Simulation summary

- Mg2SSe (Pmmn), (010) surface, 21.3 Å film: HSE06 theoretical minimum direct energy gap 3.122 eV